crystal; symmetry; system; functional; remark; surface energy [J/m²]; measured
ThRu2Ge2 (100) surface; I4/mmm; thickness t = 8.5 Å; r²SCAN+D3(BJ)+SOC; doubtful: it includes the strain energy of another functional's geometry; 2.26; -
Fe2CoNi (100) surface; I4/mmm; thickness t = 7.3 Å; PBE; -; 2.38; -
Cd2PI (11-20) surface; R3m; thickness t = 6.5 Å; PBEsol; -; 0.28; -
InAs (001) surface; Pa-3; thickness t = 11.1 Å; PET-OMat-S+D3(BJ) (machine-learned potential); -; 0.60; InAs (F-43m): surface energy = 0.43 J/m² (single crystal, (110) face, indentation)
TaNbCN (11-20) surface; R3m; thickness t = 7.9 Å; PET-OMat-S (machine-learned potential); -; 2.51; -
C49 TiSi2 (100) surface; -; thickness t = 5.3 Å; PET-OMAD-S (machine-learned potential); -; 2.15; -
SrAg2Si2 (100) surface; I4/mmm; thickness t = 4.4 Å; SevenNet-0 (machine-learned potential); -; 0.73; -
AgIn (11-20) surface; P-6m2; thickness t = 8.1 Å; r2SCAN; doubtful: it includes the strain energy of another functional's geometry; 0.46; -
TaN; P-62m; (10-11) surface, 9.7 Å film; PBEsol; -; 2.71; -
SrBr2 (100) surface; Pnma; thickness t = 5.8 Å; PBE; -; 0.09; -
wurtzite MgSe; P63mc; (11-20) surface, 10.6 Å film; r2SCAN; -; 0.51; -
rutile WO2 (100) surface; P42/mnm; thickness t = 7.5 Å; PET-OMAD-S (machine-learned potential); -; 1.69; -
Cd2ZnS2Se; Cm; (010) surface, 8.0 Å film; LDA; -; 0.49; -
KAlTi2O6; Amm2; (110) surface, 4.3 Å film; PBEsol; -; 0.60; -
TiNbRu4Al2; R-3m; (11-20) surface, 10.7 Å film; SevenNet-l3i5 (machine-learned potential); -; 2.21; -
VCoNiSi6 (100) surface; I4mm; thickness t = 3.6 Å; PBE; -; 1.40; -
TiNbO4 (010) surface; Cmmm; thickness t = 6.8 Å; PBEsol; doubtful: it includes the strain energy of another functional's geometry; 0.61; -
TaRuNiAl; P4mm; (110) surface, 6.4 Å film; SevenNet-0 (machine-learned potential); -; 1.65; -
RuIr (11-20) surface; R-3m; thickness t = 6.7 Å; r2SCAN; -; 3.13; -
KLiNb2Se4; P-3m1; (11-20) surface, 8.8 Å film; PBEsol; -; 1.02; -
CuBS2; I-42d; (110) surface, 3.6 Å film; PBE; -; 0.14; -
ordered Ga0.75Al0.25N (11-20) surface; P3m1; thickness t = 6.3 Å; AM05; doubtful: it includes the strain energy of another functional's geometry; 1.97; -
KNa2Cl3; Immm; (010) surface, 14.8 Å film; PET-OMat-S (machine-learned potential); -; 0.11; -
ordered SnS0.5Se0.5 (11-20) surface; R-3m; thickness t = 8.3 Å; PBEsol; -; 0.28; -
Hf2CN; R-3m; (10-10) surface, 5.5 Å film; LDA; -; 3.96; -
B1 PbSe (001) surface; -; thickness t = 15.3 Å; PW91; doubtful: it includes the strain energy of another functional's geometry; 0.19; -
ZrTiO4; Pmn21; (100) surface, 7.8 Å film; rigid-ion Morse (force field); -; 0.90; -
PdSn4; Ccce; (001) surface, 9.8 Å film; PBE; -; 0.63; -
HfO2 (100) surface; Pca21; thickness t = 10.4 Å; MACE-MPA-0 (machine-learned potential); -; 1.05; -
KF; Fm-3m; (110) surface, 7.5 Å film; SevenNet-0 (machine-learned potential); -; 0.41; -
trigonal Te (10-11) surface; P3121; thickness t = 5.3 Å; r2SCAN; doubtful: it includes the strain energy of another functional's geometry; 0.42; -
VAu4 (110) surface; I4/m; thickness t = 9.2 Å; PBEsol; doubtful: it includes the strain energy of another functional's geometry; 1.70; -